Q: What does an independent-particle absorption spectrum (r2SCAN, shifted to G0W0's gap) give for Hf7ZrO16 (space group P1)?
A: The calculated absorption onset relative to the band gap is 0.29 eV, the refractive-index anisotropy at 230 nm is 0.084 and the refractive index at a wavelength of 230 nm is 2.33.

Task: estimate the r2SCAN meta-GGA result for Sc2Mg6N (space group P-3m1) (spin-orbit: if heavy).
Answer: r2SCAN resistivity of a square wire of width 8 nm at room temperature, including any spin-orbit correction 21.2 μΩ·cm and electron–phonon resistivity ρe-ph at room temperature times mass density 28.0 μΩ cm g/cm³

Task: estimate the an optimally tuned hybrid (PBE-based) result for CaPbSe2 (space group R-3m).
Answer: SR exact-exchange weight from optimal tuning 29.4 % and position variance ⟨r²⟩ − ⟨r⟩² of the tuning Wannier function 3.47 Å²

Task: estimate the r2SCAN0 result for W2Si3O12 (space group R-3c).
Answer: total magnetic moment per atom 0.00 μB per atom

Q: What does a learned potential, on a structure that the potential relaxed and DFT didn't give for Zr11Al7 (space group P-31m)?
A: The volume after relaxation with a machine-learning interatomic potential instead of DFT is 19.91 Å³ per atom, the MLIP formation energy (MLIP-relaxed structure, no DFT relaxation) is -0.398 eV atom⁻¹ and the ΔE_MLIP vs. competing phases (MLIP-relaxed, not DFT-relaxed) is 42 meV/atom.

Q: What does r2SCAN meta-GGA give for Mg3AlN3 (space group R3m)?
A: The cell volume per atom is 11.8 Å³ per atom.

Q: What does r2SCAN meta-GGA give for Cr3Si-type Nb3Sb?
A: The width of the energy window where the principal components of Re ε differ in sign is 0.00 eV, the C* value in CIELAB colour space is 3, the perceptual lightness L* is 80, the a* value is -3, the b* value is 1 and the smallest eigenvalue of the plasma frequency tensor is 2.43 eV.

Task: estimate the r2SCAN+rVV10 result for ordered CsIn0.5Ga0.5Te2 (space group C2/c).
Answer: cell volume per atom 41.0 Å³ per atom

Task: estimate the r2SCAN meta-GGA result for a (221)-oriented surface of Zn4Ga3B3O13 (space group P-43n) (remark: may be polar).
Answer: E_surf 1.39 J m⁻²

Task: estimate the r2SCAN meta-GGA result for La6YCd (space group P-62c).
Answer: calculated energy gap 0.00 eV

Q: What does r2SCAN+rVV10 give for KICl2 (space group Pnma)?
A: The formation energy per atom is -1.30 eV atom⁻¹.

Q: What does r2SCAN meta-GGA give for SrInSn4 (space group Immm)?
A: The cell volume per atom is 29.5 Å³ per atom.